DFT results

Formula	Space group	Theory	Remark	Result
LaNa2S4Sm	#10	DFT-HSE06	4f levels left out	calculated minimum direct band gap 3.29 eV
BrCs2I5Tc	#107	r2SCAN+rVV10	-	size of the Tc NMR quadrupolar coupling CQ 2.71 MHz; highest ν_NQR(Tc) 0.452 MHz; principal component of the electric field gradient at the bromine site 30.8 ×10²¹ V/m²; EFG asymmetry parameter η at the Br site 0.00; size of the Br NMR quadrupolar coupling CQ 230 MHz; highest ν_NQR(Br) 115 MHz
BiS6Sc3	#11	GW (G0W0 from r2SCAN)	-	calculated minimum direct band gap 2.78 eV; VBM quasiparticle weight Z 0.76; Z_CBM 0.75; calculated electronic band gap Eg with SOC included 2.49 eV; calculated smallest direct gap including spin–orbit coupling (SOC) 2.57 eV
La2PdPt4Sb3	#115	DFT-r2SCAN	-	calculated electronic band gap Eg with SOC included 0.00 eV
IrO3Sr	#15	DFT-r2SCAN	-	5d-projected electron count per Ir site in the occupied bands 6.7; occupied Ir 5d band center relative to the Fermi level -3.77 eV; 2p-projected electron count per O site in the occupied bands 5.0; occupied O 2p band center relative to the Fermi level -4.27 eV
Cl4O2Tl2U	#12	r2SCAN+rVV10	-	5f-projected electron count per U site in the occupied bands 2.7; occupied U 5f band center relative to the valence band maximum -1.99 eV; 2p-projected electron count per O site in the occupied bands 4.3; occupied O 2p band center relative to the valence band maximum -2.86 eV; 3p-projected electron count per Cl site in the occupied bands 5.3; occupied Cl 3p band center relative to the valence band maximum -1.56 eV
BaAgAuF6	C2	DFT-r2SCAN	-	electron effective mass in a direction tilted 9 degrees from the a axis 1.8 mₑ; electron effective mass at 9° from c* 5.9 mₑ
H2I2Mn	#12	r2SCAN+U+rVV10	-	magnetic moment 1.00 μ_B/atom
Au2BrCs6I3	#12	r2SCAN+rVV10	-	cell volume per atom 51.1 A^3/atom
C16H10AgClN2O4	Pc	r2SCAN+rVV10	-	elastic constant C44 9.5 GPa; elastic constant C55 6.9 GPa; elastic constant C66 4.7 GPa; elastic constant C15 1.5 GPa; elastic constant C25 -0.9 GPa; elastic constant C35 -1.4 GPa
Ir3Cu2	R-3m	DFT-r2SCAN	-	nearest-neighbour Ir–Cu distance 2.62 angstrom
Nb3MnIr4	Pmma	DFT-r2SCAN	-	mean atoms-in-molecules (AIM) basin volume for Nb 12.4 Å^3; mean atoms-in-molecules (AIM) basin volume for Mn 10.4 Å^3; mean atoms-in-molecules (AIM) basin volume for Ir 18.9 Å^3
GaNiY	#189	DFT-r2SCAN	-	imaginary part of the interband dielectric function at 0.5 eV 50; imaginary part of the interband dielectric function at 0.75 eV 34; imaginary part of the interband dielectric function at 1 eV 30; imaginary part of the interband dielectric function at 1.25 eV 25; imaginary part of the interband dielectric function at 1.5 eV 15; imaginary part of the interband dielectric function at 2 eV 21
HfMgZr2	#160	DFT-r2SCAN	-	principal component of the electric field gradient at the magnesium site -1.93 ×10²¹ V/m²; EFG asymmetry parameter η at the Mg site 0.00; size of the Mg NMR quadrupolar coupling CQ 9.31 MHz; highest ν_NQR(Mg) 2.79 MHz; principal component of the electric field gradient at the hafnium site 10.4 ×10²¹ V/m²; EFG asymmetry parameter η at the Hf site 0.00
Au3PtSr2Zn4	#115	DFT-r2SCAN	-	cell volume per atom 20.8 A^3/atom
Ag2CuSn	#123	DFT-r2SCAN	-	Ag–Ag nearest-neighbor distance 2.85 angstrom; nearest-neighbour Cu–Sn distance 2.85 angstrom
Ca2CuGa3	#25	DFT-r2SCAN	-	volume-normalised absorption cross-section of a small spherical particle in water over 400–700 nm 28 μm²/μm³; volume-normalised absorption cross-section of a small spherical particle in water over 700–1350 nm 4.6 μm²/μm³
AlSO2Cl3	P-1	r2SCAN+rVV10	-	nearest-neighbour S–O distance 1.51 angstrom; nearest-neighbour Al–O distance 1.78 angstrom; nearest-neighbour S–Cl distance 2.09 angstrom; nearest-neighbour Al–Cl distance 2.10 angstrom
C10H14CdN4O4	#2	r2SCAN+rVV10	-	elastic constant C44 1.8 GPa; elastic constant C55 10.6 GPa; elastic constant C66 10.3 GPa; elastic constant C14 -1.5 GPa; elastic constant C15 -2.7 GPa; elastic constant C16 2.3 GPa
AgHg5O6	#2	r2SCAN+rVV10	-	effective mass of holes in the [110] direction 1.1 mₑ; effective hole mass 12° away from the [1−10] direction 7.8 mₑ; m* of holes at 12° from the normal to (001) 45 mₑ
HoLiS4Zr	#74	DFT-r2SCAN	-	me* (DOS) 0.59 mₑ; CB effective density of states at 300 K 1.1e+19 cm⁻³; energy of the next conduction band above the lowest one 0.20 eV; hole effective mass mp* 0.83 mₑ; density of states effective mass of holes 0.95 mₑ; NV (300 K) 2.3e+19 cm⁻³
HfIn6Sc5	#71	DFT-r2SCAN	-	elastic constant C11 133 GPa; elastic constant C12 56.0 GPa; elastic constant C13 39.1 GPa; elastic constant C22 124 GPa; elastic constant C23 56.7 GPa; elastic constant C33 133 GPa
Ag5S4Sb	#71	DFT-r2SCAN	-	4d-projected electron count per Ag site in the occupied bands 9.8; occupied Ag 4d band center relative to the valence band maximum -4.22 eV; 5s-projected electron count per Sb site in the occupied bands 1.9; occupied Sb 5s band center relative to the valence band maximum -9.01 eV; 5p-projected electron count per Sb site in the occupied bands 2.2; 3p-projected electron count per S site in the occupied bands 4.9
AgLaMg6	#166	DFT-r2SCAN	-	imaginary part of the interband dielectric function at 0.5 eV 51; imaginary part of the interband dielectric function at 0.75 eV 50; imaginary part of the interband dielectric function at 1 eV 43; imaginary part of the interband dielectric function at 1.25 eV 36; imaginary part of the interband dielectric function at 1.5 eV 42; imaginary part of the interband dielectric function at 2 eV 25
Co2GaGe2	#15	DFT-r2SCAN	-	bulk resistivity times mean free path along the axis where the product is largest 82.0 ×10⁻¹⁶ Ω m²
BiIrY	#189	DFT-r2SCAN	-	real relative permittivity (n² − k²) at 633 nm 7.9; imaginary permittivity ε″ at 633 nm 14
B4Rh5Sc2	#69	DFT-r2SCAN	-	CIELAB lightness 78; CIELAB a* 0.00; CIELAB b* 8; colour coordinate C* (CIELAB) 8
NaO8P2Ru	#148	DFT-r2SCAN	-	cell volume per atom 12.7 A^3/atom
NaS4SrTa	#11	r2SCAN+rVV10 shifted to the HSE06 gap	-	E_onset (direct absorption, α = 1/μm) 3.49 eV; calculated onset–gap separation (E_onset − E_gap) 0.31 eV; E_onset (direct absorption, α = 10/μm) 3.68 eV; direct optical absorption coefficient α at λ = 589 nm 0.00 per μm; photovoltaic efficiency limit of a 0.5 μm film from direct optical transitions 1.4 %
CuMnS2	Cm	DFT-r2SCAN	-	bulk resistivity times mean free path along the axis where the product is largest 383 ×10⁻¹⁶ Ω m²
SrCaRu2Ge2	P4mm	DFT-r2SCAN	-	rigidity modulus 37.9 GPa; E 93.3 GPa; Poisson ratio 0.23; crystal density 5.99 g/cm³; bulk modulus of elasticity 50.7 GPa; universal elastic anisotropy (AU) 1.5
AcAlWO6	P-31c	DFT-r2SCAN	-	in-plane (ab) hole effective mass 1.6 mₑ; c-axis hole mass mh,c 1.2 mₑ